First-principles data

nickel at the Σ27 (115)[1-10] symmetric tilt grain boundary in fcc Cu, Cu-site substitution, solute areal density 3.01 nm⁻²
functional: r2SCAN meta-GGA
remark: may depend on the cell's size; the solute's site lies off the boundary plane
shortest Ni-Cu contact: 2.41 Å
shortest Ni-Ni contact: 2.53 Å
q_Bader(Ni solute): -0.09 e
segregation-induced normal expansion of the grain boundary, relative to the undecorated boundary: -0.04 Å